Calculated properties

With r²SCAN, we obtain for gallium antimonate (GaSbO<sub>4</sub>) [P2/c] a magnetization M of 0.00 μB per atom.
With HSE, we obtain for AlLiC [F-43m] a computed smallest valence-to-conduction band separation at the same k-point of 4.40 eV.
With r²SCAN, we obtain for NiSrO<sub>2</sub> [Pnma] (spin-paired calculation) an E<sub>form</sub> of -2.08 eV atom⁻¹.
Calculations on the (0001) surface of Ti2CBi2 [R-3m] with r²SCAN yield an E<sub>surf</sub> of 0.06 J m⁻².